Simulation summary

Within r²SCAN+rVV10 shifted to the HSE06 gap, Ag2Cl6SbTl (R-3, #148) is found to have a direct optical absorption onset E_onset at 1 μm⁻¹ of 3.40 eV, a calculated optical absorption onset relative to E_g of 0.20 eV, a direct optical absorption onset E_onset at 10 μm⁻¹ of 3.51 eV, a direct-transition absorption coefficient α(589 nm) of 0.00 per μm and an ideal solar cell efficiency η (thickness L = 0.5 μm, direct absorption) of 1.6 %.
F6FrNb (P4_2/mcm, #132) was studied in r²SCAN shifted to the HSE06 gap, where its direct optical absorption onset E_onset at 1 μm⁻¹ equals 7.67 eV, its calculated optical absorption onset relative to E_g equals 0.10 eV, its direct optical absorption onset E_onset at 10 μm⁻¹ equals 7.97 eV, its direct-transition absorption coefficient α(589 nm) equals 0.00 per μm and its ideal solar cell efficiency η (thickness L = 0.5 μm, direct absorption) equals 0.0 %.
ZrSnO4 (C2/c) was studied in r²SCAN shifted to the HSE06 gap, where its direct optical absorption onset E_onset at 1 μm⁻¹ equals 5.23 eV, its calculated optical absorption onset relative to E_g equals 0.15 eV, its direct optical absorption onset E_onset at 10 μm⁻¹ equals 5.67 eV, its direct-transition absorption coefficient α(589 nm) equals 0.00 per μm and its ideal solar cell efficiency η (thickness L = 0.5 μm, direct absorption) equals 0.0 %.
Within r²SCAN shifted to the HSE06 gap, BaCaSn2O6 (Pmn21) is found to have a direct optical absorption onset E_onset at 1 μm⁻¹ of 3.67 eV, a calculated optical absorption onset relative to E_g of 0.32 eV, a direct optical absorption onset E_onset at 10 μm⁻¹ of 4.49 eV, a direct-transition absorption coefficient α(589 nm) of 0.00 per μm and an ideal solar cell efficiency η (thickness L = 0.5 μm, direct absorption) of 0.9 %.
Br6CdCsTm (P312, #149) was studied in r²SCAN+rVV10 shifted to the HSE06 gap (remark: 4f levels left out), where its direct optical absorption onset E_onset at 1 μm⁻¹ equals 4.80 eV, its calculated optical absorption onset relative to E_g equals 0.09 eV, its direct optical absorption onset E_onset at 10 μm⁻¹ equals 5.18 eV, its direct-transition absorption coefficient α(589 nm) equals 0.00 per μm and its ideal solar cell efficiency η (thickness L = 0.5 μm, direct absorption) equals 0.0 %.
Within r²SCAN+rVV10 shifted to the HSE06 gap, ClHIK (Pm, #6) is found to have a direct optical absorption onset E_onset at 1 μm⁻¹ of 5.15 eV, a calculated optical absorption onset relative to E_g of 0.16 eV, a direct optical absorption onset E_onset at 10 μm⁻¹ of 5.84 eV, a direct-transition absorption coefficient α(589 nm) of 0.00 per μm and an ideal solar cell efficiency η (thickness L = 0.5 μm, direct absorption) of 0.0 %.
Within r²SCAN shifted to the HSE06 gap, NaHP2O6 (C2/c) is found to have a direct optical absorption onset E_onset at 1 μm⁻¹ of 7.92 eV, a calculated optical absorption onset relative to E_g of 0.56 eV, a direct optical absorption onset E_onset at 10 μm⁻¹ of 9.27 eV, a direct-transition absorption coefficient α(589 nm) of 0.00 per μm and an ideal solar cell efficiency η (thickness L = 0.5 μm, direct absorption) of 0.0 %.
LiMo2O8Sb (C2/c, #15) was studied in r²SCAN shifted to the HSE06 gap, where its direct optical absorption onset E_onset at 1 μm⁻¹ equals 2.97 eV, its calculated optical absorption onset relative to E_g equals 0.18 eV, its direct optical absorption onset E_onset at 10 μm⁻¹ equals 3.82 eV, its direct-transition absorption coefficient α(589 nm) equals 0.00 per μm and its ideal solar cell efficiency η (thickness L = 0.5 μm, direct absorption) equals 4.7 %.
Br8NpRbZn2 (R-3, #148) was studied in r²SCAN+rVV10 shifted to the HSE06 gap, where its direct optical absorption onset E_onset at 1 μm⁻¹ equals 4.67 eV, its calculated optical absorption onset relative to E_g equals 0.87 eV, its direct optical absorption onset E_onset at 10 μm⁻¹ equals 4.83 eV, its direct-transition absorption coefficient α(589 nm) equals 0.00 per μm and its ideal solar cell efficiency η (thickness L = 0.5 μm, direct absorption) equals 0.0 %.
Within r²SCAN+rVV10 shifted to the HSE06 gap, C16H26N2S2 (P-1, #2) is found to have a direct optical absorption onset E_onset at 1 μm⁻¹ of 4.19 eV, a calculated optical absorption onset relative to E_g of 0.13 eV, a direct optical absorption onset E_onset at 10 μm⁻¹ of 4.20 eV, a direct-transition absorption coefficient α(589 nm) of 0.00 per μm and an ideal solar cell efficiency η (thickness L = 0.5 μm, direct absorption) of 0.0 %.
Within r²SCAN+U shifted to the HSE06 gap, F8Mg2NaV (Cmmm, #65) is found to have a direct optical absorption onset E_onset at 1 μm⁻¹ of 6.43 eV, a calculated optical absorption onset relative to E_g of 2.84 eV, a direct optical absorption onset E_onset at 10 μm⁻¹ of 7.77 eV, a direct-transition absorption coefficient α(589 nm) of 0.00 per μm and an ideal solar cell efficiency η (thickness L = 0.5 μm, direct absorption) of 0.1 %.
Cs3Na2I5 (Immm) was studied in r²SCAN+rVV10 shifted to the HSE06 gap, where its direct optical absorption onset E_onset at 1 μm⁻¹ equals 4.86 eV, its calculated optical absorption onset relative to E_g equals 0.12 eV, its direct optical absorption onset E_onset at 10 μm⁻¹ equals 5.48 eV, its direct-transition absorption coefficient α(589 nm) equals 0.00 per μm and its ideal solar cell efficiency η (thickness L = 0.5 μm, direct absorption) equals 0.0 %.
OsCl2F2 (Cmmm) was studied in r²SCAN+rVV10 shifted to the HSE06 gap, where its direct optical absorption onset E_onset at 1 μm⁻¹ equals 2.83 eV, its calculated optical absorption onset relative to E_g equals 0.19 eV, its direct optical absorption onset E_onset at 10 μm⁻¹ equals 3.11 eV, its direct-transition absorption coefficient α(589 nm) equals 0.00 per μm and its ideal solar cell efficiency η (thickness L = 0.5 μm, direct absorption) equals 6.0 %.
O10PuTa3 (Fddd, #70) was studied in r²SCAN shifted to the HSE06 gap, where its direct optical absorption onset E_onset at 1 μm⁻¹ equals 4.40 eV, its calculated optical absorption onset relative to E_g equals 0.13 eV, its direct optical absorption onset E_onset at 10 μm⁻¹ equals 6.20 eV, its direct-transition absorption coefficient α(589 nm) equals 0.00 per μm and its ideal solar cell efficiency η (thickness L = 0.5 μm, direct absorption) equals 0.0 %.
Li2ScBr5 (Cm) was studied in r²SCAN+rVV10 shifted to the HSE06 gap, where its direct optical absorption onset E_onset at 1 μm⁻¹ equals 4.75 eV, its calculated optical absorption onset relative to E_g equals 0.13 eV, its direct optical absorption onset E_onset at 10 μm⁻¹ equals 4.79 eV, its direct-transition absorption coefficient α(589 nm) equals 0.00 per μm and its ideal solar cell efficiency η (thickness L = 0.5 μm, direct absorption) equals 0.0 %.
Within r²SCAN shifted to the HSE06 gap, KRhF4 (P21/c) is found to have a direct optical absorption onset E_onset at 1 μm⁻¹ of 3.23 eV, a calculated optical absorption onset relative to E_g of 0.08 eV, a direct optical absorption onset E_onset at 10 μm⁻¹ of 3.83 eV, a direct-transition absorption coefficient α(589 nm) of 0.00 per μm and an ideal solar cell efficiency η (thickness L = 0.5 μm, direct absorption) of 2.6 %.